Calculated properties

The (112̄0) surface of TiCrC₂ (titanium chromium carbide) [R3̄m] (4.4 Å film) was studied in DFT (PBEsol) (remark: doubtful), where its work function Φ equals 4.3 eV. The (111) surface of LiAu3 [Pm-3m] (6.9 Å film) was studied in RPBE+D3, where its work function Φ equals 4.2 eV. Within DFT (PBE), the (100) surface of Co2NiSi6 [Immm] (3.8 Å film) is found to have a work function Φ of 4.7 eV. A 2D form of NbSSe [R3m] (3 layers) was studied in PBE+D3(BJ) (remark: doubtful), where its work function Φ equals 5.9 eV.